Computed values

TiZr2S5Se (Cm, no. 8), -0.75% equibiaxial strain in (001) / rev-vdW-DF2 / energy at which optical absorption first reaches 10 per micrometre: 1.152 eV / optical reflectance for 589 nm light: 42.26 % / index of refraction at 589 nm: 3.315 / extinction coefficient k at 589 nm: 2.084 / index of refraction at 193 nm: 1.618 / extinction coefficient k at 193 nm: 1.979
perovskite CdTiO3 (Pnma, no. 62), uniaxial [001] strain of +1.6%, laterally clamped / r2SCAN / energy at which optical absorption first reaches 10 per micrometre: 2.968 eV / optical reflectance for 589 nm light: 21.87 % / index of refraction at 589 nm: 2.757 / extinction coefficient k at 589 nm: 0.000 / index of refraction at 193 nm: 1.784 / extinction coefficient k at 193 nm: 1.171
BaPbAl4Se4Te4 (C222, no. 21), with the lattice vectors of BaCaAl4Se4Te4 / GW (G0W0 from HSE06) / energy at which optical absorption first reaches 10 per micrometre: 3.403 eV / optical reflectance for 589 nm light: 21.73 % / index of refraction at 589 nm: 2.747 / extinction coefficient k at 589 nm: 0.000 / index of refraction at 193 nm: 2.176 / extinction coefficient k at 193 nm: 2.069
chalcopyrite MgSiAs2 (I-42d, no. 122), [100]–[001] shear strain: +2.25% / SCAN / energy at which optical absorption first reaches 10 per micrometre: 2.608 eV / optical reflectance for 589 nm light: 31.38 % / index of refraction at 589 nm: 3.547 / extinction coefficient k at 589 nm: 0.013 / index of refraction at 193 nm: 1.613 / extinction coefficient k at 193 nm: 2.453
Na4AlGaF10 (C2/m, no. 12), [100]–[010] shear strain: +3.6% / PBEsol / energy at which optical absorption first reaches 10 per micrometre: 6.782 eV / optical reflectance for 589 nm light: 2.569 % / index of refraction at 589 nm: 1.382 / extinction coefficient k at 589 nm: 0.000 / index of refraction at 193 nm: 1.593 / extinction coefficient k at 193 nm: 0.080
HfZr3O8 (I-42m, no. 121), -0.75% equibiaxial strain in (100) / PBEsol / energy at which optical absorption first reaches 10 per micrometre: 4.497 eV / optical reflectance for 589 nm light: 17.65 % / index of refraction at 589 nm: 2.449 / extinction coefficient k at 589 nm: 0.000 / index of refraction at 193 nm: 2.688 / extinction coefficient k at 193 nm: 0.997
Lu2NbVO8 (C2, no. 5), external pressure of 1.5 GPa / HSE06 / energy at which optical absorption first reaches 10 per micrometre: 4.570 eV / optical reflectance for 589 nm light: 15.72 % / index of refraction at 589 nm: 2.314 / extinction coefficient k at 589 nm: 0.000 / index of refraction at 193 nm: 2.825 / extinction coefficient k at 193 nm: 1.051
BiFeO3 (P4mm) / rev-vdW-DF2 / energy at which optical absorption first reaches 10 per micrometre: 1.360 eV / optical reflectance for 589 nm light: 30.19 % / index of refraction at 589 nm: 3.104 / extinction coefficient k at 589 nm: 0.971 / index of refraction at 193 nm: 1.691 / extinction coefficient k at 193 nm: 2.012 [observed: BiFeO3 (perovskite, R3c): refractive index 3.22 (at 600 nm, polycrystalline film with some voids, graded-index fit, spectroscopic ellipsometry)]
H4Pb2CuO4I2 (P4mm, no. 99) / PBEsol / energy at which optical absorption first reaches 10 per micrometre: 3.086 eV / optical reflectance for 589 nm light: 19.36 % / index of refraction at 589 nm: 2.568 / extinction coefficient k at 589 nm: 0.088 / index of refraction at 193 nm: 1.480 / extinction coefficient k at 193 nm: 1.696
Mg2BiSbO6 (R-3, no. 148) / MS2 / energy at which optical absorption first reaches 10 per micrometre: 3.357 eV / optical reflectance for 589 nm light: 15.15 % / index of refraction at 589 nm: 2.275 / extinction coefficient k at 589 nm: 0.000 / index of refraction at 193 nm: 1.781 / extinction coefficient k at 193 nm: 1.232
YGeTaO6 (P312), -3% biaxial strain in the (0001) plane / DD-r²SCANH / energy at which optical absorption first reaches 10 per micrometre: 6.948 eV / optical reflectance for 589 nm light: 9.890 % / index of refraction at 589 nm: 1.917 / extinction coefficient k at 589 nm: 0.000 / index of refraction at 193 nm: 2.363 / extinction coefficient k at 193 nm: 0.002
In3GaAl2As6 (Cm) / TPSS / energy at which optical absorption first reaches 10 per micrometre: 1.794 eV / optical reflectance for 589 nm light: 40.88 % / index of refraction at 589 nm: 4.231 / extinction coefficient k at 589 nm: 1.123 / index of refraction at 193 nm: 1.055 / extinction coefficient k at 193 nm: 2.423
NaCd2InS4 (Fmm2, no. 42) / r2SCAN / energy at which optical absorption first reaches 10 per micrometre: 3.195 eV / optical reflectance for 589 nm light: 18.89 % / index of refraction at 589 nm: 2.536 / extinction coefficient k at 589 nm: 0.059 / index of refraction at 193 nm: 2.062 / extinction coefficient k at 193 nm: 1.351
Sc2SSe2 (I41md, no. 109), external pressure of 2 GPa / r2SCAN / energy at which optical absorption first reaches 10 per micrometre: 2.838 eV / optical reflectance for 589 nm light: 19.80 % / index of refraction at 589 nm: 2.603 / extinction coefficient k at 589 nm: 0.000 / index of refraction at 193 nm: 1.446 / extinction coefficient k at 193 nm: 1.332
AuGa2PSe2 (I-4m2, no. 119) / HSEsol / energy at which optical absorption first reaches 10 per micrometre: 1.766 eV / optical reflectance for 589 nm light: 28.60 % / index of refraction at 589 nm: 3.147 / extinction coefficient k at 589 nm: 0.657 / index of refraction at 193 nm: 2.358 / extinction coefficient k at 193 nm: 1.989
SrCuSF (P4/nmm, no. 129), uniaxial strain ε = -2.4% along [001] / M08-SO / energy at which optical absorption first reaches 10 per micrometre: 6.010 eV / optical reflectance for 589 nm light: 11.10 % / index of refraction at 589 nm: 1.999 / extinction coefficient k at 589 nm: 0.000 / index of refraction at 193 nm: 2.606 / extinction coefficient k at 193 nm: 0.292
Tl2ZnF4 (I4/mmm, no. 139), (001) biaxial strain, ε∥ = +2%, ε⊥ = 0 / r2SCAN / energy at which optical absorption first reaches 10 per micrometre: 4.413 eV / optical reflectance for 589 nm light: 9.641 % / index of refraction at 589 nm: 1.901 / extinction coefficient k at 589 nm: 0.000 / index of refraction at 193 nm: 1.911 / extinction coefficient k at 193 nm: 0.749
Au2InAlSSe3 (P1, no. 1) / PBE0 / energy at which optical absorption first reaches 10 per micrometre: 4.088 eV / optical reflectance for 589 nm light: 19.39 % / index of refraction at 589 nm: 2.574 / extinction coefficient k at 589 nm: 0.000 / index of refraction at 193 nm: 2.596 / extinction coefficient k at 193 nm: 1.831
AgGaS2 (R3m) / HSE06 / energy at which optical absorption first reaches 10 per micrometre: 3.276 eV / optical reflectance for 589 nm light: 23.88 % / index of refraction at 589 nm: 2.911 / extinction coefficient k at 589 nm: 0.048 / index of refraction at 193 nm: 2.183 / extinction coefficient k at 193 nm: 1.728 [observed: AgGaS2 (chalcopyrite, I-42d): refractive index 2.4]
Ca3PSb (Pmmn, no. 59), with the lattice vectors of Sr3PSb / HSE06 / energy at which optical absorption first reaches 10 per micrometre: 2.140 eV / optical reflectance for 589 nm light: 33.24 % / index of refraction at 589 nm: 3.674 / extinction coefficient k at 589 nm: 0.407 / index of refraction at 193 nm: 1.073 / extinction coefficient k at 193 nm: 1.694
Ba3V2O8 (R-3m) / PBEsol / energy at which optical absorption first reaches 10 per micrometre: 3.951 eV / optical reflectance for 589 nm light: 15.08 % / index of refraction at 589 nm: 2.270 / extinction coefficient k at 589 nm: 0.000 / index of refraction at 193 nm: 2.489 / extinction coefficient k at 193 nm: 1.097
TeSe3O8 (Pm, no. 6) / HSE06+D3(BJ) / energy at which optical absorption first reaches 10 per micrometre: 5.188 eV / optical reflectance for 589 nm light: 12.42 % / index of refraction at 589 nm: 2.089 / extinction coefficient k at 589 nm: 0.000 / index of refraction at 193 nm: 2.515 / extinction coefficient k at 193 nm: 1.238
MgZn3Se2Te2 (Cmm2, no. 35) / HSE06 / energy at which optical absorption first reaches 10 per micrometre: 3.432 eV / optical reflectance for 589 nm light: 21.50 % / index of refraction at 589 nm: 2.729 / index of refraction at 193 nm: 2.167 / extinction coefficient k at 193 nm: 2.168
Pb3ZnSTe3 (R3m, no. 160) / r2SCAN / energy at which optical absorption first reaches 10 per micrometre: 1.922 eV / optical reflectance for 589 nm light: 33.25 % / index of refraction at 589 nm: 3.529 / extinction coefficient k at 589 nm: 0.798 / index of refraction at 193 nm: 1.106 / extinction coefficient k at 193 nm: 1.867
BaHfSb2O8 (P-3m1, no. 164) / r2SCAN / energy at which optical absorption first reaches 10 per micrometre: 4.184 eV / optical reflectance for 589 nm light: 9.457 % / index of refraction at 589 nm: 1.888 / extinction coefficient k at 589 nm: 0.000 / index of refraction at 193 nm: 1.993 / extinction coefficient k at 193 nm: 0.321
Mg2Nb2O7 (C2/m, no. 12) / DD-r²SCANH / energy at which optical absorption first reaches 10 per micrometre: 6.736 eV / optical reflectance for 589 nm light: 8.571 % / index of refraction at 589 nm: 1.828 / extinction coefficient k at 589 nm: 0.000 / index of refraction at 193 nm: 2.309 / extinction coefficient k at 193 nm: 0.013
AlB4N3P2 (R3m) / PBEsol / energy at which optical absorption first reaches 10 per micrometre: 4.064 eV / optical reflectance for 589 nm light: 23.74 % / index of refraction at 589 nm: 2.900 / extinction coefficient k at 589 nm: 0.037 / index of refraction at 193 nm: 3.434 / extinction coefficient k at 193 nm: 1.738
YInCu2Te4 (P2/m, no. 10) / M08-HX / energy at which optical absorption first reaches 10 per micrometre: 3.205 eV / optical reflectance for 589 nm light: 24.19 % / index of refraction at 589 nm: 2.936 / extinction coefficient k at 589 nm: 0.000 / index of refraction at 193 nm: 2.580 / extinction coefficient k at 193 nm: 2.145
Sr2ZrO2Se2 (I4/mmm, no. 139) / CAM-B3LYP / energy at which optical absorption first reaches 10 per micrometre: 5.745 eV / optical reflectance for 589 nm light: 12.05 % / index of refraction at 589 nm: 2.063 / extinction coefficient k at 589 nm: 0.000 / index of refraction at 193 nm: 2.708 / extinction coefficient k at 193 nm: 0.392
ScGaN2 (P-3m1, no. 164), with the lattice vectors of InGaN2 / HSE06 / energy at which optical absorption first reaches 10 per micrometre: 2.952 eV / optical reflectance for 589 nm light: 26.82 % / index of refraction at 589 nm: 3.148 / extinction coefficient k at 589 nm: 0.048 / index of refraction at 193 nm: 2.875 / extinction coefficient k at 193 nm: 1.770
Zr4Au4AlGa3 (P-43m, no. 215), uniaxial strain ε = +2% along [001] / r²SCANh / energy at which optical absorption first reaches 10 per micrometre: 1.453 eV / optical reflectance for 589 nm light: 48.19 % / index of refraction at 589 nm: 5.276 / extinction coefficient k at 589 nm: 1.161 / index of refraction at 193 nm: 1.620 / extinction coefficient k at 193 nm: 2.069
MgIn2HfN4 (P2/m, no. 10) / HSE06 / energy at which optical absorption first reaches 10 per micrometre: 3.812 eV / optical reflectance for 589 nm light: 21.36 % / index of refraction at 589 nm: 2.719 / extinction coefficient k at 589 nm: 0.000 / index of refraction at 193 nm: 2.721 / extinction coefficient k at 193 nm: 1.692